{"formula": "amorphous oxide of In and Zn in the atomic ratio 5:1", "case": "In atom (bonded to 5 O; 2.98 Å from the defect) at interstitial H (charge +1; as a hydroxyl; nearest metals In at 2.6 Å, In at 2.7 Å, In at 2.8 Å, In at 2.9 Å and In at 3.0 Å)", "xc": "LAK on r²SCAN geometries", "remark": "such values missed their lab check, which had only other elements; a learned potential made the glass", "C_Q(¹¹⁵In) [MHz]": -248}
{"formula": "amorphous oxide of In and Ga in the atomic ratio 2:1", "case": "In atom (bonded to 6 O at 2.13 to 2.33 Å), no defects, quench #3", "xc": "HSE06 on r²SCAN geometries", "remark": "such values missed their lab check, which had only other elements; a learned potential made the glass", "C_Q(¹¹⁵In) [MHz]": 152}
{"formula": "amorphous oxide of In and Ga in the atomic ratio 1:2", "case": "In atom (bonded to 5 O; 2.44 Å from the defect) at interstitial H (charge +1; as a hydroxyl; nearest metals Ga at 2.3 Å, In at 2.4 Å, In at 2.6 Å, Ga at 2.7 Å and In at 2.9 Å)", "xc": "LAK on r²SCAN geometries", "remark": "such values missed their lab check, which had only other elements; a learned potential made the glass", "C_Q(¹¹⁵In) [MHz]": -185}
{"formula": "amorphous oxide of In and Zn in the atomic ratio 1:3", "case": "In atom (bonded to 5 O; to 6 O without the defect; 2.38 Å from the defect) at an O vacancy (charge +2; the missing O was bonded to 1 In and 4 Zn; nearest metals Zn at 2.0 Å, Zn at 2.1 Å, Zn at 2.3 Å, In at 2.4 Å and Zn at 3.0 Å)", "xc": "r²SCAN", "remark": "such values missed their lab check, which had only other elements; a learned potential made the glass; includes a lasting rearrangement of the glass; the sign means little, as η is near 1", "C_Q(¹¹⁵In) [MHz]": 113, "asymmetry ηQ of the quadrupole coupling tensor": 0.94}
{"formula": "amorphous In-Zn oxide (In:Zn = 2:1)", "case": "In atom (bonded to 5 O and 1 H; to 6 O without the defect; 2.00 Å from the defect) at an O vacancy holding one H (charge -1; as H on metal; the missing O was bonded to 3 In; nearest metals In at 1.9 Å, In at 2.0 Å, In at 2.7 Å, Zn at 3.0 Å and Zn at 3.1 Å)", "xc": "HSE06 on r²SCAN geometries", "remark": "such values missed their lab check, which had only other elements; a learned potential made the glass; it may ionize in a larger cell; metals trap two of the electrons, and in HSE06 such forms are almost never as stable as charge +1", "C_Q(¹¹⁵In) [MHz]": -241}
{"formula": "amorphous oxide of In and Zn in the atomic ratio 1:1", "case": "In atom (bonded to 5 O and 1 H; to 5 O without the defect; 1.93 Å from the defect) at an O vacancy holding two H (charge 0; as two H on metals; the missing O was bonded to 3 In; nearest metals In at 1.9 Å, In at 2.3 Å, In at 2.4 Å, Zn at 3.2 Å and Zn at 3.3 Å)", "xc": "LAK on r²SCAN geometries", "remark": "such values missed their lab check, which had only other elements; a learned potential made the glass; includes a lasting rearrangement of the glass", "C_Q(¹¹⁵In) [MHz]": 214}
{"formula": "amorphous In-Zn oxide (In:Zn = 1:2)", "case": "In atom (bonded to 5 O; 2.84 Å from the defect) at an O vacancy holding one H (charge +1; as H on metal; the missing O was bonded to 1 In and 3 Zn; nearest metals Zn at 1.7 Å, Zn at 2.0 Å, Zn at 2.3 Å, In at 2.8 Å and In at 3.1 Å)", "xc": "LAK on r²SCAN geometries", "remark": "such values missed their lab check, which had only other elements; a learned potential made the glass; includes a lasting rearrangement of the glass", "C_Q(¹¹⁵In) [MHz]": -141}
{"formula": "amorphous In-Ga-Zn oxide (In:Ga:Zn = 3:1:1)", "case": "In atom (bonded to 5 O; 3.70 Å from the defect) at an O vacancy holding one H (charge +1; as H on metal; the missing O was bonded to 2 In and 2 Zn; nearest metals Zn at 1.9 Å, Zn at 1.9 Å, In at 2.1 Å, In at 2.5 Å and Zn at 3.7 Å)", "xc": "HSE06 on r²SCAN geometries", "remark": "such values missed their lab check, which had only other elements; a learned potential made the glass", "C_Q(¹¹⁵In) [MHz]": 138}
{"formula": "amorphous In2O3 (a-In2O3)", "case": "In atom (bonded to 5 O at 2.09 to 2.23 Å) (the higher in coupling of 2 such), no defects, quench #7", "xc": "HSE06 on r²SCAN geometries", "remark": "such values missed their lab check, which had only other elements; a learned potential made the glass", "C_Q(¹¹⁵In) [MHz]": 270}
{"formula": "amorphous In-Ga-Zn oxide (In:Ga:Zn = 3:2:1)", "case": "In atom (bonded to 6 O at 2.07 to 2.35 Å), defect-free, quenched sample 4", "xc": "HSE06 on r²SCAN geometries", "remark": "such values missed their lab check, which had only other elements; a learned potential made the glass", "C_Q(¹¹⁵In) [MHz]": 227}
{"formula": "amorphous phase of In-Ga-Zn-O with 2:3:1 cation stoichiometry", "case": "In atom (bonded to 6 O; 3.65 Å from the defect) at an O vacancy (charge 0; the missing O was bonded to 3 In; nearest metals In at 1.8 Å, In at 2.0 Å, In at 2.5 Å, Zn at 3.4 Å and Ga at 3.5 Å)", "xc": "HSE06 on r²SCAN geometries", "remark": "such values missed their lab check, which had only other elements; a learned potential made the glass", "C_Q(¹¹⁵In) [MHz]": 128}
{"formula": "amorphous phase of In-Ga-Zn-O with 4:1:1 cation stoichiometry", "case": "In atom (bonded to 6 O; to 7 O without the defect; 2.66 Å from the defect) at an O vacancy (charge 0; the missing O was bonded to 4 In; nearest metals In at 1.6 Å, In at 1.9 Å, In at 2.0 Å, In at 2.7 Å and In at 3.6 Å)", "xc": "r²SCAN", "remark": "such values missed their lab check, which had only other elements; a learned potential made the glass", "C_Q(¹¹⁵In) [MHz]": 133, "asymmetry ηQ of the quadrupole coupling tensor": 0.68}
{"formula": "amorphous phase of In-Ga-Zn-O with 2:1:2 cation stoichiometry", "case": "In atom (bonded to 5 O at 2.12 to 2.25 Å), no defects, quench #5", "xc": "r²SCAN", "remark": "such values missed their lab check, which had only other elements; a learned potential made the glass", "C_Q(¹¹⁵In) [MHz]": -142, "asymmetry ηQ of the quadrupole coupling tensor": 0.82}
{"formula": "amorphous oxide of In and Ga in the atomic ratio 1:1", "case": "In atom (bonded to 6 O; 3.98 Å from the defect) at an O vacancy holding two H (charge +2; as one H on metal and a hydroxyl; the missing O was bonded to 3 Ga; nearest metals Ga at 1.9 Å, Ga at 2.0 Å, Ga at 2.4 Å, In at 3.3 Å and Ga at 3.3 Å)", "xc": "HSE06 on r²SCAN geometries", "remark": "such values missed their lab check, which had only other elements; a learned potential made the glass", "C_Q(¹¹⁵In) [MHz]": 122}
{"formula": "amorphous oxide of In and Ga in the atomic ratio 3:1", "case": "In atom (bonded to 4 O; 3.55 Å from the defect) at an O vacancy holding two H (charge 0; as two H on metals; the missing O was bonded to 3 In and 1 Ga; nearest metals Ga at 2.1 Å, In at 2.2 Å, In at 2.2 Å, In at 2.3 Å and In at 3.6 Å)", "xc": "HSE06 on r²SCAN geometries", "remark": "such values missed their lab check, which had only other elements; a learned potential made the glass", "C_Q(¹¹⁵In) [MHz]": 227}
{"formula": "amorphous phase of In-Ga-Zn-O with 10:1:1 cation stoichiometry", "case": "In atom (bonded to 4 O; to 5 O without the defect; 3.34 Å from the defect) at an O vacancy (charge +2; the missing O was bonded to 2 In and 1 Zn; nearest metals In at 2.4 Å, Zn at 2.5 Å, In at 2.6 Å, In at 3.3 Å and In at 3.6 Å)", "xc": "HSE06 on r²SCAN geometries", "remark": "such values missed their lab check, which had only other elements; a learned potential made the glass; the structure isn't a minimum in HSE06; includes a lasting rearrangement of the glass", "C_Q(¹¹⁵In) [MHz]": 212}